r2SCAN predicts that RbY2TlSe4 (P-6m2, #187) has a hole conductivity effective mass (directional harmonic mean) of 0.748 m_0.
r2SCAN gives Cs2BaIrO4 (I-4m2, #119) (remark: not the ground state; doubtful) a hole conductivity effective mass (directional harmonic mean) of 5.880 m_0.
LDA predicts that C20H20S2 (P-1, #2) (remark: doubtful) has a hole conductivity effective mass (directional harmonic mean) of 4.036 m_0.
r2SCAN+D3(BJ) predicts that C4H8N10O8 (P-1, #2) (P = 4.5 GPa) has a hole conductivity effective mass (directional harmonic mean) of 3.292 m_0.
PBEsol gives CsKLaBiTe4 (P2/m, #10) a hole conductivity effective mass (directional harmonic mean) of 0.512 m_0.
r2SCAN predicts that Ga5Al3Se7S (P3m1) (at 1.5 GPa) has a hole conductivity effective mass (directional harmonic mean) of 0.511 m_0.
LDA gives CsAgCdS2 (P2/c, #13) a hole conductivity effective mass (directional harmonic mean) of 1.004 m_0.
r2SCAN gives Ca4Ti3O10 (I4/mmm, #139) a hole conductivity effective mass (directional harmonic mean) of 1.297 m_0.
r2SCAN gives K2CAs2 (I4/mmm, #139) a hole conductivity effective mass (directional harmonic mean) of 0.667 m_0.
MS2 gives Cs2KHfOF5 (I4mm) (remark: doubtful) a hole conductivity effective mass (directional harmonic mean) of 3.952 m_0.
HSE06 gives LiVSe2 (R3m, #160) (under biaxial strain of -0.75% in the (0001) plane) (remark: doubtful) a hole conductivity effective mass (directional harmonic mean) of 0.647 m_0.
LDA gives C10H7Bi3 (P-1, #2) (at the lattice parameters of C10H7Sb3) (remark: doubtful) a hole conductivity effective mass (directional harmonic mean) of 1.160 m_0.
LDA gives spinel Y2CdS4 a hole conductivity effective mass (directional harmonic mean) of 0.450 m_0.
PBEsol predicts that CuGa2PS2 (I-4m2, #119) has a hole conductivity effective mass (directional harmonic mean) of 0.276 m_0, a G_Hill of 41.24 GPa, a Hill-averaged Young's modulus of 106.7 GPa, an elastic constant C11 of 153.4 GPa and an elastic constant C12 of 37.69 GPa.
r2SCAN gives RbPbBr3 (Pnma, #62) a hole conductivity effective mass (directional harmonic mean) of 1.510 m_0.
r2SCAN gives Ba2Ca2As2O (I4/mmm, #139) a hole conductivity effective mass (directional harmonic mean) of 0.300 m_0.